First-principles data

According to DFT-LDA, the (100) surface of AgAlS2 (Pna21) (13.2 Å film) has a CBM depth below vacuum of 4.48 eV.
According to HSE06 hybrid DFT, Pd3Te (I-4) has a calculated band-gap energy of 0.00 eV. Experiment gives Pd3Te (phase not stated) a band gap of 0 eV (a metal, no gap).
According to HSE06 hybrid DFT, Nb(V) (next to 4 Pt and 10 V) in V7Pt (I4/mmm) (1 of 28 replaced) has a substitution energy of 0.21 eV.
According to DFT-LDA, the (0001) surface of Nb3W (R-3m) (4.6 Å film) has an electron work function of 3.38 eV.
According to DFT (PBEsol), LiSeAsS (Cm) has a formation energy per atom of -0.62 eV atom⁻¹.
According to SG4, the (101) surface of W5RuIr4 (P4/mmm) (10.9 Å film) has an electron work function of 4.47 eV.
At the SevenNet-l3i5+D3(BJ) (machine-learned potential) level, neutral v(O) (next to 3 Al and 1 Ti) in Al4TiGeO10 (Amm2) (48-atom supercell, referenced to the pure elements) shows a formation enthalpy of 5.88 eV.
At the HSE06 hybrid DFT level, Mg2PtPd (Cmmm) shows a density of states N(E) averaged over approximately EF ± 0.4 eV of 0.193 states/eV per atom, an arithmetic mean of the Voigt and Reuss shear moduli of 54.82 GPa, a VRH Young's modulus of 142.1 GPa and a Voigt-Reuss-Hill Poisson ratio ν_VRH of 0.296.
According to DFT-LDA, a (110)-oriented surface of B2 ThSb (16.2 Å thick) has a density of states N(E) averaged over approximately EF ± 0.2 eV of 1.030 states/eV per atom.
At the PET-MAD-S 1.6 (machine-learned potential) level, Y4GaScN6 (C2/m) shows a formation energy per atom of -1.64 eV atom⁻¹.
At the r2SCAN meta-GGA level, B(C) (6-fold site) in Al8C3N4 (R-3m) (16.7% B doping) shows an a-axis length of 3.228 Å, a c of 55.43 Å, a ⟨dNN⟩ (dopant site, 6-fold coordination) of 2.133 Å and a ΔV/V (per-atom volumes) of 1.055 %.
According to r2SCAN meta-GGA, N(O) (site 4 of 5) in MgZn4O5 (R3m) (6.67% N doping) has an a-axis length of 3.230 Å, a c of 39.30 Å, a ⟨dNN⟩ (dopant site, 4-fold coordination) of 1.985 Å and a ΔV/V (per-atom volumes) of 0.320 %.
At the r2SCAN meta-GGA level, BiSb6As (R3m) shows an average volume per atom of 31.2 Å³/atom.
According to r2SCAN meta-GGA, a neutral H interstitial in ZrCu2Sn (P63/mmc) (32-atom cell, from the pure elements) has a formation enthalpy of 0.76 eV.
According to HSE06 hybrid DFT, neutral Pt(Rh) in RhPtGe (F-43m) (24-atom supercell, referenced to the pure elements) (remark: doubtful: it includes the strain energy of another functional's geometry) has a formation enthalpy of 0.08 eV.
According to PBEsol+DMFT, ZnV2O4 (I41/amd) (remark: not the ground state) has a largest local d moment surviving at long times in the paramagnet of 1.911 Bohr magnetons and a largest instantaneous d-shell magnetic moment of 2.138 Bohr magnetons.
At the SG4 level, Au13Cu2 (P-1) (remark: doubtful: it includes the strain energy of another functional's geometry) shows a formation energy per atom of 0.00 eV atom⁻¹.
According to rMS-RPBEl, neutral P(Ga) (site 7 of 7) in Ga7P2As4Sb (Cm) (42-atom supercell, referenced to the pure elements) (remark: doubtful: it includes the strain energy of another functional's geometry) has a formation enthalpy of 2.71 eV.
According to HSE12, a (110) film of Ru2Co2NiSi10 (thickness: approx. 9 Å, indexing: ordered cell, substitution: Ir for outermost Co) (remark: doubtful: this k-mesh is coarse for a metal) has an electron work function of 4.98 eV.
At the DFT (PBEsol) level, WNbVCrC3 (Pm) shows an average volume per atom of 10.4 Å³/atom.
According to r2SCAN meta-GGA, Pb substituting for Sn in Sc6AlSn (P4/mmm) (1 in 4) has a density of states N(E) averaged over approximately EF ± 0.4 eV of 1.434 states/eV per atom.
According to EV93, a sheet of AlSiTe (R-3m) (2-layer slab) has a CBM depth below vacuum of 2.83 eV.
According to r2SCAN meta-GGA, P substituting for O in tetragonal zircon BiVO4 (I41/amd) (1 in 24) has a substitution energy of 5.80 eV.
According to HSE06 hybrid DFT, a (001)-oriented surface of Au5Zn2 (C2/c) (11.0 Å thick) has an electron work function of 4.68 eV.
At the optB88-vdW level, neutral v(As) (site 2 of 3) in Ta5NbAs3P3 (P3m1) (supercell of 36 atoms) shows a density of states N(E) averaged over approximately EF ± 0.4 eV of 0.296 states/eV per atom.
At the r2SCAN meta-GGA level, neutral Zr(i) in HfZrTiPd4As4 (P1) (supercell of 33 atoms) shows a maximum displacement of a host atom from its unrelaxed position of 0.132 Å.
According to PBEsol+D3(BJ), a (0001)-oriented surface of Li3As (P63/mmc) (15.6 Å thick) has an ionization potential (IP) of 2.63 eV.
According to r²SCAN-L, CaScZn4 (F-43m) has a density of states N(E) averaged over approximately EF ± 0.4 eV of 0.536 states/eV per atom.
According to r2SCAN meta-GGA, As(Se) (site 1 of 4) in PbCd3Se4 (Pm) (6.25% As doping) has a net spin magnetic moment per cell of 0.926 Bohr magnetons and a maximum spin magnetic moment on a single atom of 0.147 Bohr magnetons.
According to r2SCAN meta-GGA, TaCo4Ga3 (I4/mmm) has an average volume per atom of 12.3 Å³/atom.
At the DFT (PBEsol) level, Cs2K2OsO4 (C2/m) shows a lowest zone-center optical phonon frequency (negative if imaginary) of 65.16 cm^-1.
At the PET-MAD-S 1.6 (machine-learned potential) level, neutral v(Ge) (next to 3 Hf and 6 Ti) in HfTiGe (P31m) (27-atom supercell, referenced to the pure elements) shows a formation enthalpy of 2.89 eV.